DFT results

Q: What does DFT-HSE06 give for Ge2TeSe [P4/mmm] (remark: doubtful: it includes the strain energy of another functional's geometry)?
A: The energy of mixing from GeTe and GeSe in the Fm-3m structure is 21.04 meV/atom.